DFT results

At the LDA level, an Ag-for-Rh substitution (Ag_Rh) in Rh2Pt9Au [P4/mmm, No. 123] (1/4 substitution) shows a mean density of states in a window of roughly ±0.4 eV centred on E_F of 1.432 states/eV per atom.

According to r2SCAN, a neutral Ge antisite on the Sn site (Ge_Sn) (site 3 of 6) in Sn6Ge7Si3 [Pm, No. 6] (32-atom host supercell) has an avg. 1NN radial relaxation around the defect (+ outward, − inward) of -0.128 Å and a maximum host-atom displacement of 0.146 Å.